Computed values

compound	symmetry	theory	result
ordered Hf0.25Zr0.75Fe2	R3m, no. 160	DFT (r2SCAN)	density 8.40 g/cm³; energy above competing phases 1 meV/atom; cohesive energy 5.28 eV/atom; states at Fermi level 0.55 per eV per atom
BiNa2K	Fm-3m, no. 225	DFT (r2SCAN)	density 4.02 g/cm³; energy above competing phases -7 meV/atom; cohesive energy 1.85 eV/atom